Computed values

Compound; Space group; System; Functional; Remark; me* [m_0]
GaAl2P2Sb; Cm; -; r²SCAN+SOC; doubtful; 0.36
CuBSTe; I212121; -; SOGGA; -; 0.41
Ba4Sr2N3H3; C2/m; -; GGA-PBEsol; doubtful; 0.53
Mo3S3SeTe2; Cm; 2D sheet, layer count 1; r²SCAN+rVV10; doubtful; 0.68
NaLi2WO3F3; R3; -; GGA-PBEsol; -; 4.66
Ga3AlAs4; Fmm2; -; r²SCAN+rVV10; doubtful: the result may have an error that comes from the set-up or the analysis; 0.11
Mn3PtS8; R-3m; 2D sheet, 2L; r²SCAN+rVV10; -; 0.54
K2CdCl4; C2/m; -; r²SCAN-L; -; 0.48
In3GaSe4; Cm; -; r²SCAN+D3(BJ); -; 0.13
MgZnC2N4; I212121; -; HSE06; -; 0.77
In6TaVO8; Pmm2; -; vdW-DF-C09; -; 0.45
Sc2S2BrI; Pmm2; -; TASK; doubtful; 1.22